Calculated properties

Nb7 O40 Re1 Rh1 Ta7 in #8 by r2SCANh -> formation energy -2.7 eV/atom
L10 MnGa, elements: metals by r2SCAN -> energy of the cheapest swap of two unlike atoms 1.05 eV
Mn1 O4 U1 in #74 by r2SCAN+U -> overpotential of oxygen evolution 0.90 V, free energy of the step from OH to O 2.13 eV, free energy of adsorbed OH 1.20 eV, distance from 1.6 eV of the free energy of the step from OH to O 0.53 eV
Li1 N3 Ta2 in #62 by r2SCAN -> density 11.24 g/cm³, energy above competing phases -7 meV/atom, cohesive energy 6.66 eV/atom
Fe1 Ge3 Mn5 in #193 by r2SCAN -> surface energy of the lowest termination of the easiest face 1.07 J/m², work function of the lowest termination of the easiest face 4.39 eV
Bi3 Pd1 in #68, spin-unpolarized by r2SCAN -> calculated band gap 0.0 eV
Ba13LaAcSn13O42 in P1 by B3LYP -> net magnetic moment 0.0 μB/atom
Ag1 Ba1 F1 Po1 in #129 by G0W0@r2SCAN (with r2SCAN's spin-orbit coupling added) -> calculated least direct gap by G0W0 with spin-orbit coupling 1.38 eV, calculated excess of the least direct gap over the band gap by G0W0 with spin-orbit coupling 0.00 eV
Sr2Sb2O7 in Fd-3m, (110) surface by r2SCAN -> surface energy 1.3 J/m2
Ti5O(AsO4)6 in P-31c by HSE06 -> calculated least direct gap 4.78 eV, calculated band gap with spin-orbit coupling 4.72 eV, density 3.07 g/cm³, energy above competing phases 14 meV/atom
(101) As4 Be2 Ge1 Si1 surface in #82 by r2SCAN -> surface energy 1.0 J/m2
(01-18) Ac1 Cs1 Te4 Th2 surface in #166 by r2SCAN -> surface energy 0.4 J/m2
Ba2 N1 in #166, scheme: MBD-FI, parts: layers by HSE06+TS (on r2SCAN+rVV10's structures) -> exfoliation energy in HSE06+TS 112.0 meV/Å²
C1 O1 Y2 in #141 by r2SCAN -> formation energy -2.0 eV/atom
Hf1 Mg1 N2 in #141 by r2SCANh -> formation energy -1.7 eV/atom
(100) Bi1 Er1 S3 surface in #62, slab: large by the study of adsorption in HSE06+D4 (starting from r2SCAN+rVV10's structures) -> adsorption energy of H by HSE06+D4 0.15 eV
Mg3HgTe8 in R-3 by HSE06 -> calculated band gap 0.6 eV
(321) Ba1 Te4 Y2 surface in #122 by r2SCAN+rVV10 -> surface energy 0.6 J/m2
tetragonal Pr2NiO4 in #139 by HSE06 (remark: 4f levels left out) -> calculated band gap 2.3 eV
V3Mn5Si16 in P222 by r2SCAN -> formation energy -0.2 eV/atom
Mn1 O6 Si2 in #2, scheme: MBD-FI, parts: layers by HSE06+MBD-FI (on r2SCAN+U+rVV10's structures) -> exfoliation energy in HSE06+MBD-FI 11.3 meV/Å²
Cu2 La2 O7 Sr1 in #139 by HSE06 -> calculated least direct gap 2.06 eV, calculated band gap with spin-orbit coupling 1.58 eV
(100) O7 Si1 Ta1 V1 surface in #198 by the study of adsorption in HSE06 (starting from r2SCAN's structures) -> adsorption energy of H by HSE06 -2.67 eV
Be3 Mg1 S2 Se3 Zn1 in #36 by HSE06 -> calculated least direct gap 3.69 eV